DFT (LDA) run on wurtzite GaN with Ca on 8.33% of the cation sites and Zr on 8.33% of the cation sites, (0001) film at 0% biaxial strain, one quasi-random Ga40Ca4Zr4N48 cell, uniform polarization reversal through the layered hexagonal structure (remark: the same calculation in r2SCAN+rVV10 missed its lab check; real films switch at far lower fields) finished: intrinsic coercive field from the path's steepest slope (forward) = 34.7 MV/cm, intrinsic coercive field from the path's steepest slope (backward) = 33.7 MV/cm
DFT (LDA) run on ZrO₂:(Sc,W) in the polar Pca2₁ phase, on 12.5% and 6.25% of cation sites respectively, zero stress, one Zr₂₆Sc₄W₂O₆₄ SQS supercell, coherent switching path through the t-phase (remark: the same calculation in r2SCAN+rVV10 missed its lab check; real films switch at far lower fields) finished: intrinsic coercive field from the path's steepest slope (forward) = 10.2 MV/cm, intrinsic coercive field from the path's steepest slope (backward) = 9.1 MV/cm
r2SCAN+rVV10 run on polar o-Hf₀.₅Zr₀.₅O₂ with 12.5% of the cations replaced by Ce, 0% biaxially strained (111) film, disorder represented by a single Hf₁₄Zr₁₄Ce₄O₆₄ SQS, concerted polarization flip along the tetragonal pathway (remark: this method missed its lab check; real films switch at far lower fields) finished: intrinsic coercive field from the path's steepest slope (forward) = 10.3 MV/cm, intrinsic coercive field from the path's steepest slope (backward) = 10.0 MV/cm
DFT (LDA) run on HfO₂ (polar orthorhombic Pca2₁) doped with Sc on 6.25% of the cation sublattice and charge-balanced by vacancies on 1.56% of O sites, -3% biaxially strained (111) film, disorder represented by a single Hf₃₀Sc₂O₆₃ SQS, concerted polarization flip along the tetragonal pathway (remark: the same calculation in r2SCAN+rVV10 missed its lab check; real films switch at far lower fields) finished: intrinsic coercive field from the path's steepest slope (forward) = 10.9 MV/cm, intrinsic coercive field from the path's steepest slope (backward) = 8.9 MV/cm
r2SCAN+rVV10 run on polar orthorhombic (Pca21) ZrO2 with Be on 3.12% of the cation sites and compensating vacancies on 1.56% of the O sites, (111) film at -2% biaxial strain, one quasi-random Zr31BeO63 cell, uniform polarization reversal through the tetragonal structure (remark: this method missed its lab check; real films switch at far lower fields) finished: intrinsic coercive field from the path's steepest slope (forward) = 13.1 MV/cm, intrinsic coercive field from the path's steepest slope (backward) = 10.7 MV/cm
DFT (r2SCAN) run on ZrO₂:(Sc,V) in the polar Pca2₁ phase, on 6.25% and 6.25% of cation sites respectively, at zero stress, one Zr₂₈Sc₂V₂O₆₄ SQS realization, spatially uniform switching, roles of polar and spacer layers exchanged (remark: the same calculation in r2SCAN+rVV10 missed its lab check; real films switch at far lower fields) finished: intrinsic coercive field from the path's steepest slope (forward) = 4.2 MV/cm, intrinsic coercive field from the path's steepest slope (backward) = 6.5 MV/cm
DFT (LDA) run on polar o-Hf₀.₅Zr₀.₅O₂ with 6.25% of the cations replaced by Sn, (001) epitaxial film, biaxial strain of -2%, alloy modelled by one Hf₁₅Zr₁₅Sn₂O₆₄ SQS, spatially uniform switching where the spacer layers turn polar and the polar layers turn into spacers (remark: the same calculation in r2SCAN+rVV10 missed its lab check; real films switch at far lower fields) finished: intrinsic coercive field from the path's steepest slope (forward) = 14.9 MV/cm, intrinsic coercive field from the path's steepest slope (backward) = 14.8 MV/cm
r2SCAN+rVV10 run on polar orthorhombic ZrO₂ (No. 29) with 1.56% of the anions replaced by C and 1.56% of the O sites vacant to balance charge, free of stress, Zr₃₂CO₆₂ per cell, coherent 180° polarization switching through the tetragonal (t) phase (remark: this method missed its lab check; real films switch at far lower fields) finished: intrinsic coercive field from the path's steepest slope (forward) = 5.8 MV/cm, intrinsic coercive field from the path's steepest slope (backward) = 5.7 MV/cm
DFT-PBEsol run on wurtzite-structure AlN containing 16.7 at.% calcium and 16.7 at.% germanium relative to total cations, unstressed, one Al₃₂Ca₈Ge₈N₄₈ SQS, uniform polarity inversion across the flat-layer hexagonal state (remark: the same calculation in r2SCAN+rVV10 missed its lab check; real films switch at far lower fields) finished: intrinsic coercive field from the path's steepest slope (forward) = 30.8 MV/cm, intrinsic coercive field from the path's steepest slope (backward) = 29.9 MV/cm
r2SCAN+rVV10 run on polar orthorhombic (Pca21) ZrO2 with Sr on 6.25% of the cation sites and Nb on 12.5% of the cation sites, stress-free, one quasi-random Zr26Nb4Sr2O64 cell, uniform polarization reversal with oxygen crossing the cation planes, through Pbcm (remark: this method missed its lab check; real films switch at far lower fields) finished: intrinsic coercive field from the path's steepest slope (forward) = 12.2 MV/cm, intrinsic coercive field from the path's steepest slope (backward) = 14.8 MV/cm
DFT (LDA) run on polar orthorhombic (Pca21) ZrO2 with La on 6.25% of the cation sites and Nb on 6.25% of the cation sites, (001) film at -2% biaxial strain, one quasi-random Zr28La2Nb2O64 cell, uniform polarization reversal through the tetragonal structure (remark: the same calculation in r2SCAN+rVV10 missed its lab check; real films switch at far lower fields) finished: intrinsic coercive field from the path's steepest slope (forward) = 7.3 MV/cm, intrinsic coercive field from the path's steepest slope (backward) = 8.1 MV/cm
DFT (LDA) run on HfO₂:(Mg,Nb) in the polar Pca2₁ phase, on 3.12% and 6.25% of cation sites respectively, zero stress, one Hf₂₉Nb₂MgO₆₄ SQS supercell, coherent switching path through the t-phase (remark: the same calculation in r2SCAN+rVV10 missed its lab check; real films switch at far lower fields) finished: intrinsic coercive field from the path's steepest slope (forward) = 16.3 MV/cm, intrinsic coercive field from the path's steepest slope (backward) = 17.2 MV/cm
DFT (r2SCAN) run on Hf₀.₅Zr₀.₅O₂ (polar orthorhombic Pca2₁) doped with Tm on 6.25% of the cation sublattice and charge-balanced by vacancies on 1.56% of O sites, unstressed, one Hf₁₅Zr₁₅Tm₂O₆₃ SQS, uniform polarization inversion, SA-type oxygen displacement across the cation planes, Pbcm structure on the path (remark: the same calculation in r2SCAN+rVV10 missed its lab check; real films switch at far lower fields) finished: intrinsic coercive field from the path's steepest slope (forward) = 18.1 MV/cm, intrinsic coercive field from the path's steepest slope (backward) = 17.0 MV/cm
DFT (LDA) run on wurtzite-structure GaN containing 12.5 at.% strontium and 12.5 at.% hafnium relative to total cations, unstressed, one Ga₃₆Sr₆Hf₆N₄₈ SQS, uniform polarity inversion across the flat-layer hexagonal state (remark: the same calculation in r2SCAN+rVV10 missed its lab check; real films switch at far lower fields) finished: intrinsic coercive field from the path's steepest slope (forward) = 28.4 MV/cm, intrinsic coercive field from the path's steepest slope (backward) = 27.8 MV/cm
DFT (r2SCAN) run on Hf₀.₅Zr₀.₅O₂ (polar orthorhombic, No. 29) doped with Y on 6.25% of cation sites and H on 3.12% of anion sites, zero stress, one Hf₁₅Zr₁₅Y₂O₆₂H₂ SQS supercell, coherent switching path through the t-phase (remark: the same calculation in r2SCAN+rVV10 missed its lab check; real films switch at far lower fields) finished: intrinsic coercive field from the path's steepest slope (forward) = 11.6 MV/cm, intrinsic coercive field from the path's steepest slope (backward) = 10.2 MV/cm
DFT-PBEsol run on HfO₂:(Sr,Ta) in the polar Pca2₁ phase, on 3.12% and 6.25% of cation sites respectively, at zero stress, one Hf₂₉Ta₂SrO₆₄ SQS realization, spatially uniform switching, roles of polar and spacer layers exchanged (remark: the same calculation in r2SCAN+rVV10 missed its lab check; another path to the same state is lower; real films switch at far lower fields) finished: intrinsic coercive field from the path's steepest slope (forward) = 14.5 MV/cm, intrinsic coercive field from the path's steepest slope (backward) = 12.7 MV/cm